{"compound": "Fe₈V₇O₂₄", "space_group": "R3", "method": "r2SCAN+U", "magnetization M [μB/atom]": 0.74}